We ran PET-OMat-S (machine-learned potential) on Au2LaMn (P4/mmm) (biaxial ε∥ = +2%, (001) plane) and found that its volume is 21.9 Å^3/atom.